Calculated properties

r2SCAN meta-GGA predicts that Ga5Pt2Ba (Immm) has an average Bader volume per Ba atom of 25.6 Å3, an average Bader volume per Pt atom of 24.6 Å3 and an average Bader volume per Ga atom of 16.9 Å3.

r2SCAN meta-GGA predicts that Sn6Ru4Ca (I-42m) has a D(E_F) with spin-orbit interaction of 0.57 per eV per atom.

r2SCAN meta-GGA gives PtNi3 (I4/mmm) an average volume per atom of 12 Å^3/atom.

r2SCAN meta-GGA gives AgSr2N (Cmcm) an ε_2 at 3 eV excluding the intraband (Drude) term of 6.3 and an ε_2 at 5 eV excluding the intraband (Drude) term of 3.0.

r2SCAN meta-GGA predicts that AuPd6La (P4/mmm) has a ρλ along the worst axis of 25.8 ×10⁻¹⁶ Ω m².

r2SCAN meta-GGA gives Lu2CsF7 (Cmmm) a m*_DOS (electrons) of 0.54 m_e, a conduction band effective density of states N_c at room temperature of 9.8e+18 cm^-3, a ΔE to next CB of 1.51 eV, a hole effective mass m_p* of 6.2 m_e, a DOS effective mass m*_DOS (holes) of 12 m_e and an effective density of states for holes at room temperature of 1e+21 cm^-3.

r2SCAN meta-GGA gives BaMg4Ag2Zn (R-3m) a B_0 of 37 GPa.

r2SCAN meta-GGA predicts that GaPdRuMn (F-43m) has a nearest-neighbour bond length d(Mn–Pd) of 2.63 Å, a nearest-neighbour bond length d(Mn–Ru) of 2.63 Å and a nearest-neighbour bond length d(Ru–Ga) of 2.63 Å.